First-principles data

r²SCAN with semicore states run on underdense amorphous InGaZnO4 of density 5.24 g/cm³, Zn atom (bonded to 4 O at 1.88 to 2.06 Å), non-defective cell, melt-quench realization 5 (remark: such values missed their lab check; a learned potential made the glass) finished: zinc-67 quadrupolar coupling C_Q = 25.9 MHz